First-principles data

At the DFT-HSE06 level, a nanosheet of Sn4TiS5Se5 shows a theoretical widest gap near the Fermi level of 1.018 eV and a theoretical gap between filled and empty levels of 1.018 eV.
At the r2SCAN+rVV10 level, Ag incorporated on the Mo sublattice (site 2 of 2) in Mo2Zn3O9 in P2_1/m (on 1 of 4 sublattice sites) shows a theoretical widest gap near the Fermi level of 2.613 eV and a theoretical gap between filled and empty levels of 0.102 eV.
According to DFT-HSE06, Pt incorporated on the Al sublattice in chalcopyrite AlCuS2 in I-42d (on 1 of 8 sublattice sites) has a theoretical widest gap near the Fermi level of 1.950 eV, a theoretical gap between filled and empty levels of 0.000 eV and a largest spin moment on one atom of 0.401 μB. When undoped AlCuS2 (chalcopyrite, I-42d) is measured, the band gap is 3.49 eV (300 K, direct, electroreflectance).
At the r2SCAN+rVV10 level, Zn4Mg3S2Se5 in R3m shows a theoretical widest gap near the Fermi level of 2.028 eV and a theoretical gap between filled and empty levels of 2.028 eV.